Computed values

- unsaturated Si bond with three Si back-bonds near the SiO2/Si0.75Ge0.25(001) interface, Si0.75Ge0.25 being strained to Si, 0.8 Å into the Si0.75Ge0.25 from interface 2, total charge 0, reaction: Si• + H2 → Si-H + H: RPBE (remark: one path at one site in one model; an end point may not be fully relaxed; the same calculation in HSE06 missed its lab check) reaction energy from separated reactants to separated products 1.41 eV